Crystal; Symmetry; Case; Functional; Remark; Result
Cs3CdPb2F9; P-3m1; -; PET-MAD-S 1.6+D3(BJ) (machine-learned potential); -; "maximum zone-centre vibrational frequency of the computational cell 442.2 cm^-1; E_mix (ref. CsPbF₃ and CsCdF₃, both Pm-3m) -2.826 meV/atom"
Mo₃Co₃SnGeSi₂; Pm; -; PET-OMat-S (machine-learned potential); -; Debye temperature (elastic) 324.6 K
BiSbSeS2; -; sheet; LDA; doubtful: it includes the strain energy of another functional's geometry; enthalpy of mixing from the two-dimensional end members BiSbS₃ and BiSbSe₃ of the same structure type -2.909 meV/atom
hcp Fe; P63/mmc; (0001) surface, 21.1 Å film; PBEsol; doubtful; "mean nearest-neighbour distance 2.358 Å; height difference between the highest and lowest nuclei in the film 19.09 Å; minimum interatomic distance 2.324 Å"
Fe3Ni2; R-3m; -; PET-OMat-S (machine-learned potential); -; cell volume per atom 11.4 A^3/atom
Sr₂HfTiO₆; P4/mbm; -; MACE-MPA-0+D3(BJ) (machine-learned potential); -; formation enthalpy -3.51 eV/atom
WSSe; -; Sb substituting for S in a sheet, 1 in 12; r2SCAN; doubtful: the moment doesn't fit the electron count, so bands are partly filled on this k-mesh; "cell spin magnetic moment 0.783 μ_B; highest spin moment of any atom 0.095 μ_B"
NiGaS₂Br₂; Pmm2; freestanding sheet, 2 ML; rVV10; doubtful; electron work function 5.79 eV